Crystal	Symmetry	System	Method	Remark	Result
anatase titanium(IV) oxide	I4₁/amd, No. 141	substitutional N impurity at the O site neighboring a substitutional N impurity at the O site (N_O–N_O), charge-state-specific ground-state geometry	HSE06	an unsure charge correction; the pair may not be bound; not checked against measurements	formation energy relative to the unstrained crystal at +1.5% hydrostatic volume strain, charge -2, Fermi energy at the valence band edge -78 meV; formation enthalpy change of the defect in charge state -2 with +2% equibiaxial strain in the (001) plane, Fermi energy at the valence-band edge -338 meV; E_form(ε = +1%) − E_form(ε = 0), uniaxial σ ∥ [100], q = -2, EF = EV, lowest-energy orientation -64 meV
SiMe2(NMe2)2 adsorbed on TiN(111), with a full layer of NH in the places of the next N	-	1.08 intact molecules per nm²	vdW-DF2	not checked against measurements; an idealized termination	energy of adsorption, negative when adsorption is favorable -0.59 eV
1H-WSe₂ monolayer, free-standing, with one top-side Se point vacancy and one Pd atom	-	-	r²SCAN+rVV10	not checked against measurements	permeation barrier through the sheet from the upper side, relative to the adsorption site where the atom lands 5.26 eV; penetration barrier from below, relative to the landing site 2.80 eV
amorphous In-Ga-O with In:Ga = 1:1	-	O atom (of a hydroxyl; neighbours In at 2.18 Å (which has 6 O), In at 2.24 Å (6 O), In at 2.61 Å (5 O); H at 0.975 Å; 0.97 Å from the defect) at interstitial H (charge -1; as a hydroxyl; nearest metals In at 2.4 Å, In at 2.5 Å, Ga at 2.8 Å, In at 2.9 Å and In at 3.0 Å)	r2SCAN	not checked against measurements; a learned potential made the glass; it may ionize in a larger cell; metals trap two of the electrons, and in HSE06 such forms are almost never as stable as charge +1; includes a lasting rearrangement of the glass; without the cell's charged background, about 0.2 eV higher per unit of positive charge; with the core hole its sign may differ	initial-state chemical shift of the O 1s binding energy from its mean in the defect-free film 0.36 eV; initial-state chemical shift of the O 1s XPS binding energy from the same atom's defect-free value 0.31 eV